Computed values

According to r²SCAN+rVV10, a surface Ru atom (bonded to 9 Ru, and to Cl of the adsorbate; 1.2 Å below the adsorbate-free surface's top heavy atom; one of 4 alike) beside reacted MoCl5 (split into Cl4Mo (on Ru) and Cl (on Ru)) on Ru(0001) with one hcp-bound O atom per four top-layer Ru atoms (2×2 periodicity) (areal coverage of 0.99 per square nanometer) (remark: other products may be lower) has a shortest bond length Ru-Ru of 2.57 Å, a longest bond length Ru-Ru of 2.71 Å and a bond length Ru-Cl (to the adsorbate) of 2.46 Å.